| compound | system | theory | remark | energy of the transition state relative to the gas-phase reactant [eV] |
|---|---|---|---|---|
| decomposition of surface-bound H2O to surface-bound OH and H on Ru(0001) with 9.8 coadsorbed CO per nm² | 1.02 nm² cell | optB88-vdW//rev-vdW-DF2 | the same calculation in rev-vdW-DF2 missed its lab check on clean surfaces' barriers; any barrier to entering the layer is left out | 0.32 |